Calculated properties

1. a bilayer of H-WSeTe (Se-W-Te from the bottom) in AbA CaC stacking, sites lettered from the bottom, anions in capitals: r²SCAN+rVV10 (remark: not checked against measurements) energy relative to AbA BcB stacking 6.95 meV per unit cell, electrostatic potential step (vacuum above minus below) 1440.7 mV, electron transfer from the lower layer to the upper 2.00 ×10¹² cm⁻²
2. m-ZrO2, F_{O}-Cl_{O} associate, charge -1, spin 1/2, on the O site with 3 Zr at a mean 2.09 Å and the O site with 3 Zr at a mean 2.09 Å, about C1 symmetry, nucleus: Zr with 5 O at 2.11 to 2.27 Å, 1 F at 2.35 Å and 1 Cl at 2.41 Å, 4.52 Å from the atom with the most spin: HSE (remark: this charge is never the stable one) net spin on the atom (in its Voronoi cell) -0.005 electrons, net d spin on the atom (in its PAW sphere) -0.005 electrons
3. α-quartz SiO2(0001) with 9.7 geminal silanols per nm², etch step (*O)SiF3 + FNO(g) → *ONO + SiF4(g) (FNO breaking the last Si-O back bond; once the site has reacted with 1 HF), 1.44 nm² cell: r²SCAN+rVV10 length of the new O-N bond in the product 1.42 Å
4. atomic Cl adsorbed on Al-terminated Al3Ta(110) precovered with 4.3 I per nm², 1.4 nm² cell: rev-vdW-DF2 net Bader charge on the adsorbate -0.88 e, work function change on adsorption -0.05 eV, highest harmonic wavenumber of the adsorbate 235 cm-1
5. an NbOI2-type monolayer of NbOBr2, at +2% strain along the metal-oxygen chain axis with the other axis held, relaxed from a polar start: r²SCAN (remark: not checked against measurements) 2D stress along the metal-oxygen chain axis (positive if tensile) 1.74 N/m, 2D stress along the halogen-bridged axis (positive if tensile) 0.11 N/m
6. a single Mg adatom at a close-packed step of W(110): GGA-PBEsol energy at the step's foot relative to the terrace -0.593 eV
7. clean Re(0001), ordered monolayer of the phosphonic acid C6H7O3P (R-PO(OH)2 → RPO3H* + ½ H2, R = phenyl), Γ = 4.36 molecules nm⁻², 2/cell: BEEF-vdW on rev-vdW-DF2 geometries (remark: this kind of calculation missed its lab check; such changes were mostly too negative) change in work function on coating -2.55 eV
8. indium zinc oxide (amorphous, 2 In per 1 Zn), O atom (bonded to 3 In and 1 Zn; 3.65 Å from the defect) (the lower in coupling of 2 such) at interstitial H (charge -1; as a hydroxyl; nearest metals Zn at 2.5 Å, In at 2.5 Å, Zn at 2.5 Å, In at 2.9 Å and Zn at 3.1 Å): HSE06 on r²SCAN geometries (remark: such values missed their lab check; a learned potential made the glass; it may ionize in a larger cell; metals trap two of the electrons, and in HSE06 such forms are almost never as stable as charge +1) quadrupole coupling C_Q of ¹⁷O -2.54 MHz